Calculated properties

ScFe3Si2 [P6/mmm] by r²SCAN -> surface energy γ of the lowest-energy face in its most stable termination 1.92 J/m^2, WF of the most easily formed facet in its most stable termination 3.48 eV
Cu12Ga3Ge [Pmm2] by r²SCAN -> shear modulus G 51 GPa, Young's modulus E 137 GPa
wolframite InTaO4 [P2/c], gap: HSE06 by the Bethe-Salpeter equation (on r²SCAN's bands) -> BSE binding energy of the lowest singlet exciton 0.748 eV, energy separation from S_1 to the first bright excitonic state 106 meV, offset above S_1 of the lowest singlet exciton that is not optically dark 106 meV, first bright exciton's total oscillator strength 0.14 per nm³, oscillator strength f of the lowest-energy bright exciton, maximized over light polarization 0.4 per nm³, singlet–triplet energy gap ΔE_ST 119.9 meV
Bi2WO6 [Aea2], (131) slab by r²SCAN -> surface energy 0.61 J/m^2
Ba8As5Cl [I-4], (100) slab by the study of adsorption in HSE06+D4 (starting from r²SCAN+rVV10's structures) -> ΔE_ads(CO) at the HSE06-D4 level -0.75 eV
delafossite CuGaO2, (01-12) slab by r²SCAN -> IP 4.92 eV
C49 TiSi2 [Cmcm] by LDA -> volumetric mass density 4.24 g/cm^3, decomposition energy (negative if stable) -104 meV atom⁻¹, total density of states (TDOS) at E_F 0.25 per eV per atom [experimental value: density = 3.9 g/cm³ (C49)]
CuCdAlTe3 [C222_1] by an optimally tuned hybrid with spin-orbit coupling -> theoretical energy band gap 2.07 eV
CuIn8(PF6)7F6 [P1] by r²SCAN -> volumetric mass density 3.48 g/cm^3, decomposition energy (negative if stable) 92 meV atom⁻¹, E_coh per atom 3.97 eV/atom
Ti2S3 [C2/m] by r²SCAN -> volume 17.4 Å^3/atom
Cr5N6 [P6_3/mcm], Co interstitial (Co_i) by r²SCAN (remark: may include the filling of a band) -> binding energy of a single interstitial Co atom -1.05 eV
Mg3Ir4Sn [Pmmm] by r²SCAN -> shear modulus G 95 GPa, Young's modulus E 241 GPa
CsTlO2 [R-3m], (10-14) slab, atoms: as cut, against: GaAs by r²SCAN+rVV10 -> E_vac − E_VBM (semilocal DFT) 4.93 eV, E_vac − E_CBM (semilocal DFT) 3.52 eV
AgHg2AlSe4 [I-42m] by r²SCAN -> magnetization M 0.00 μ_B/atom
Ti2C [Fd-3m], interstitial B by r²SCAN -> binding energy of a single interstitial B atom 0.86 eV, volume occupied by a single inserted B atom 5.3 Å^3, net spin moment change of the simulation cell after inserting one boron atom 0.00 Bohr magnetons
Ba7Mg2Mn3V2O20 [R-3m] by r²SCAN+U -> bulk modulus B_0 100 GPa